First-principles data

CdMgCa$_{3}$O$_{5}$ (space group P3m1, #156)
functional: hybrid DFT (HSE06)
electron Fermi-surface complexity factor calculated with the HSE06 hybrid functional: 1.1
minimum eigenvalue of the electron effective mass tensor at the HSE06 level: 0.37 mₑ
HSE06 conduction-band effective mass in the heavy-mass direction: 1.23 mₑ
HSE06 minimum direct CB1–CB2 splitting near the CBM: 1.55 eV
assured HSE06 conduction-band complexity factor: 1.1
assured DOS mass m$_{d}$* for electrons from HSE06: 0.51 mₑ

(100)-oriented Cd$_{2}$Mg$_{2}$Ba$_{4}$SbAs$_{3}$F$_{4}$ surface (space group Cmm2, #35)
functional: DFT (r2SCAN)
surface energy σ: 0.72 J/m^2

Zn$_{8}$AgCa$_{7}$O$_{16}$ (space group Pm, #6)
functional: r2SCANh
maximum local magnetic moment: 0.40 Bohr magnetons
J$_{s}$: 0.00 T
min(E$_{non}$-FM) − E$_{FM}$: -5 meV per magnetic atom

Ta2Zn2N (space group P-3m1), (0001) surface
functional: DFT (r2SCAN)
E$_{vac}$ − E$_{F}$: 4.55 eV

LuTi2N2 (space group Immm), (011) surface
functional: DFT (r2SCAN)
surface energy σ: 2.21 J/m^2

B$_{6}$PoO$_{12}$ (space group R-3, #148)
functional: DFT (r2SCAN)
bulk modulus B$_{0}$: 21 GPa

Ti$_{2}$PS$_{2}$ (space group R-3m, #166)
functional: DFT (r2SCAN)
formation energy per atom: -1.38 eV per atom

Al$_{7}$YLaNaC$_{7}$ (space group P3m1, #156)
functional: DFT (r2SCAN)
bulk modulus B$_{0}$: 124 GPa